With LDA, we obtain for Co_Cu (next to 4 Al and 4 Cu) in D03 AlCu₃ (Fm3̄m) (1 out of 24) (remark: doubtful: the k-mesh, or the interpolation on it, may be too coarse) an average DOS within approximately ±0.4 eV of the Fermi level of 0.278 states/eV per atom.
With WC, we obtain for a (110) film of MnGa (about 9 Å thick ({100} on the underlying cubic axes)) an average DOS within approximately ±0.2 eV of the Fermi level of 0.635 states/eV per atom, a spin polarization near the Fermi level of -3.36 % and a largest local magnetic moment (spin contribution) of 2.578 Bohr magnetons.
Calculations on a neutral Ge vacancy (6-fold site) in SnGe5N8 (F-43m) (28-atom cell, from the pure elements) with PBE yield a defect formation energy of 7.40 eV.
Calculations on Pt₄Ru (Immm) with PET-OMat-S (machine-learned potential) (remark: without LO-TO splitting) yield a highest phonon wavenumber at q = 0 (without LO–TO splitting) of 180 cm⁻¹.
With rev-vdW-DF2, we obtain for a two-dimensional crystal of NiPO₃ (C2/m) (layer count 1) (remark: not the ground state) a net magnetization of 0.40 μ_B/atom.
With PBE, we obtain for the (112̄0) facet of Ga₂AsSb (R3m) (8.3 Å slab) an electron affinity (EA) of 3.90 eV.
Calculations on the (001) facet of tetragonal stannous fluoride (10.3 Å slab) with PET-OMAD-S (machine-learned potential) yield a γ_surf of 0.19 J/m².
With PBEsol, we obtain for Bi substituting for Ge (site 1 of 2) in Ti2GeSi3 (P2) (1 in 6) an average DOS within approximately ±0.4 eV of the Fermi level of 0.346 states/eV per atom.
Calculations on the (112̄0) facet of InScCdO₄ (R3m) (8.7 Å slab) with PBE yield an electron affinity (EA) of 4.02 eV.
With PBE, we obtain for Nb_Hf in MoHfC₂ (P3̄m1) (1 out of 9) an average DOS within approximately ±0.4 eV of the Fermi level of 0.467 states/eV per atom.
With PBEsol, we obtain for the (100) facet of Pb₆S₃Se₂Te (C2/m) (12.8 Å slab) an electron affinity (EA) of 3.71 eV.
Calculations on Nb₂Y₂N₄SeS (P6̄m2) with WC yield a calculated electronic gap between occupied and empty levels of 0.000 eV.
With PBEsol, we obtain for the (010) facet of tin monosulfide (SnS) (Pnma) (8.1 Å slab) an electron affinity (EA) of 4.08 eV. Experiment gives SnS (Pnma) an electron affinity of 3.65 eV (single crystal, 300 K, XPS and IPES).
With PBE, we obtain for P_S (site 2 of 2) in Cd₈S₄Te₃Se (P3m1) (25% P doping) a calculated max. energy gap near EF of 0.357 eV and a calculated electronic gap between occupied and empty levels of 0.000 eV.
With r2SCAN, we obtain for BiGaBa₆O₂ (P4/mmm) a ΔEf of -1.53 eV/atom.
Calculations on Hf_Sc (site 4 of 4) in InSc₇N₈ (C2/m) (1 out of 21) with r²SCAN+D3(BJ) (remark: doubtful) yield a substitution energy of -0.08 eV.
With PBE, we obtain for Vac_N⁰ (site 5 of 8) in Ge₃Si₃N₈ (Pm) (28-atom supercell, referenced to the pure elements) (remark: doubtful: it includes the strain energy of another functional's geometry) a defect formation energy of 5.30 eV.
Calculations on Vac_Ti⁰ in osbornite (titanium nitride) (periodic cell with 32 atoms) with PBE yield an average nearest-neighbor outward relaxation at the defect site of 0.042 Å and a maximum host-atom displacement of 0.064 Å.
With BLYP, we obtain for the (112̄0) facet of HgCd₂S₂Se (P3m1) (8.5 Å slab) an electron affinity (EA) of 4.03 eV.
Calculations on the (001) surface of TlI (Fm-3m) (7.1 Å film) with SCAN yield an electron affinity (EA) of 2.60 eV. As measured, TlI (Cmcm) has an electron affinity of 3 eV (p-type).
Calculations on Vac_Ta⁰ in TaHfSe₄ (P3̄m1) (24-atom supercell, referenced to the pure elements) with r²SCAN+rVV10 (remark: doubtful: it includes the strain energy of another functional's geometry) yield a defect formation energy of 3.19 eV.
Calculations on C_N in HfMg₄N₄ (P4̄3m) (1 out of 16) with revTPSS (remark: doubtful: it includes the strain energy of another functional's geometry) yield a substitution energy of 3.80 eV.
With PBE, we obtain for ilmenite potassium metaantimonate (remark: doubtful) a directionally averaged hole effective mass (harmonic mean) of 4.299 m0.
Calculations on a two-dimensional crystal of alpha-tin monoxide (P4/nmm) (2L) with r²SCAN+rVV10 yield a cleavage energy Ecl of 0.52 J/m².